| crystal | symmetry | functional | result |
|---|---|---|---|
| TlCo3O6 | C2/m | r2SCAN+U | m_e* at 2° from [10−1] 0.58 m0; m_e* at 12° from [101] 1.4 m0; m_e* along b 2.2 m0 |
| triclinic C14H15N5O | No. 2 | r2SCAN+rVV10 | m_e* at 7° from [1−11] 6.8 m0; effective mass of electrons at an angle of 26° to the normal of the (100) plane 46 m0 |
| tetragonal MgCuP | No. 129 | r2SCAN meta-GGA | effective mass of conduction electrons within the a–b plane 0.43 m0; electron effective mass along [001] 0.69 m0 |
| monoclinic Sr6Sb3P | No. 14 | r2SCAN+rVV10 | electron effective mass at 13° from the a axis 0.23 m0; m_e* along b 0.24 m0; effective electron mass at 13° to the ab-plane normal 0.28 m0 |
| monoclinic C19H13IN2O2 | No. 4 | r2SCAN+rVV10 | electron effective mass along [001] 10 m0; m_e* along b 18 m0 |
| hexagonal Cm(OH)3 | No. 176 | r2SCAN meta-GGA | effective mass of conduction electrons within the a–b plane 0.52 m0; electron effective mass along [001] 0.46 m0 |
| RbLaCuO3 | C2/m | r2SCAN meta-GGA | m_e* along b 0.67 m0; electron effective mass at 3° from the a axis 21 m0 |
| paracostibite (cobalt antimony sulfide) | - | r2SCAN meta-GGA | electron effective mass along [001] 0.63 m0; m_e* along a 0.70 m0; m_e* along b 0.95 m0 |
| Na3Ce2NpTe6 | C2/m | r2SCAN+rVV10 | effective electron mass at 3° to the ab-plane normal 2.6 m0; m_e* along b 3.1 m0; electron effective mass at 3° from the a axis 3.2 m0 |
| monoclinic Fe2CrO5 | No. 15 | r2SCAN+U | m_e* at 5° from [101] 12 m0; m_e* at 17° from [10−1] 33 m0 |
| C6H14N8O4S2 | C2/c | r2SCAN+rVV10 | effective mass m_n* for electrons 3° away from the c axis 3.4 m0; m_e* along b 7.0 m0; effective mass of electrons at an angle of 3° to the normal of the (100) plane 18 m0 |
| monoclinic MnC2O4·2H2O | No. 15 | r2SCAN+U+rVV10 | m_e* at 4° from [101] 2.6 m0; m_e* along b 3.1 m0; m_e* at 7° from [10−1] 4.5 m0 |
| monoclinic C14H12N2S4 | No. 14 | r2SCAN+rVV10 | m_e* along b 4.4 m0; effective mass m_n* for electrons 5° away from the c axis 6.2 m0; effective mass of electrons at an angle of 5° to the normal of the (100) plane 8.9 m0 |
| monoclinic Ba2PaN3 | No. 12 | r2SCAN meta-GGA | effective mass of electrons at an angle of 10° to the normal of the (100) plane 0.62 m0; m_e* along b 1.5 m0; effective mass m_n* for electrons 10° away from the c axis 1.5 m0 |
| trigonal MnZrBr6 | No. 163 | r2SCAN+U+rVV10 | effective mass of conduction electrons within the a–b plane 3.3 m0; electron effective mass along [001] 24 m0 |
| trigonal BiInWO6 | No. 163 | r2SCAN meta-GGA | effective mass of conduction electrons within the a–b plane 0.57 m0; electron effective mass along [001] 0.75 m0 |
| rhombohedral AuScSe2 | No. 166 | r2SCAN+rVV10 | effective mass of conduction electrons within the a–b plane 1.7 m0; electron effective mass along [001] 0.13 m0 |
| monoclinic Cu11Mg4O15 | No. 6 | r2SCAN meta-GGA | m_e* along b 4.2 m0 |
| orthorhombic BaSrMnS3 | No. 63 | r2SCAN+rVV10 | m_e* along a 0.46 m0; m_e* along b 0.69 m0; electron effective mass along [001] 0.87 m0 |
| monoclinic Ba6AsP2Cl3 | No. 12 | r2SCAN+rVV10 | effective electron mass at 2° to the ab-plane normal 0.46 m0; electron mass transverse to that direction 0.48 m0 |
| monoclinic C12H13NO3 | No. 4 | r2SCAN+rVV10 | m_e* along b 2.3 m0; m_e* along a 14 m0 |
| AgScI4 | P2/m | r2SCAN+rVV10 | m_e* along b 0.44 m0; effective mass of electrons at an angle of 3° to the normal of the (100) plane 46 m0 |
| Na3Y2USe6 | C2/m | r2SCAN+rVV10 | m_e* along a 0.38 m0; m_e* along b 0.39 m0; effective mass of electrons along the ab-plane normal 0.64 m0 |
| orthorhombic LiBaCeTe3 | No. 63 | r2SCAN+rVV10 | m_e* along a 0.46 m0; m_e* along b 0.61 m0; electron effective mass along [001] 1.1 m0 |